rhombohedral RbFe(CO3)2 [R3]
functional: r2SCAN+U+rVV10
ΔHf: -1.70 eV per atom